Task: estimate the PBE+D3(BJ) result for Si substituting for Se in Se (P3121) (1 in 27).
Answer: unit-cell parameter a 4.022 Å, c-axis lattice parameter 5.054 Å, ⟨d⟩ from the doped site to its 2 NNs 2.424 Å and volume change per atom -3.380 %

Q: What does r2SCAN+rVV10 give for a 2D sheet of trigonal platinum disulfide (P-3m1) (2L)?
A: The E$_{vac}$ − E$_{CBM}$ is 4.80 eV.

Q: What does PET-OMat-S (machine-learned potential) give for Ti-site Zr in orthorhombic TiNbO$_{4}$ (Pmma) (substituted fraction x = 1/4)?
A: The energy of substitution is -0.62 eV.

Task: estimate the PBEsol result for the tetragonal Nb$_{3}$B$_{2}$ (100) surface (P4/mbm) (12.4 Å thick).
Answer: electron work function 3.92 eV
Measurements on Nb3B2 (P4/mbm) find a work function of 3.35 eV (extrapolated to 0 K from linear high-temperature dependence).